Crystal & Symmetry & System & Functional & Remark & Electron band mass [m0] & measured \\
\hline
Zn$_2$SnMgO$_4$ & Cm, No. 8 & ε_[001] = +4.5%, uniaxial & LDA & - & 0.22 & - \\
wurtzite AlN & P63mc & -1.6% uniaxial strain along [11-20] & PBE+D3(BJ) & - & 0.36 & - \\
InAlN2 & P3m1 & +1.5% uniaxial strain along [0001] & PBEsol & - & 0.12 & - \\
In6CrO12 & R-3 & - & PBE & doubtful & 1.88 & - \\
SiC & P3m1, No. 156 & 1.5 GPa & RPBE & - & 0.35 & SiC (phase not stated) at ambient pressure: electron mass = 0.6 m_e \\
NaLiTaNbO6 & R3 & +2.4% uniaxial strain along [0001] & PBE & doubtful & 2.97 & - \\
ZnCdMgO$_3$ & P3m1, No. 156 & ε_[1$\bar{1}$00] = -1.5%, uniaxial & PBE+D3(BJ) & - & 0.19 & - \\
SeS$_2$ & C2, No. 5 & 4 GPa & PBE+D3(BJ) & doubtful & 0.19 & - \\